Task: estimate the r2SCAN result for ordered V3Mo0.5W1.5 (Amm2).
Answer: lowest zone-centre optic mode frequency (negative when imaginary) 89.66 cm⁻¹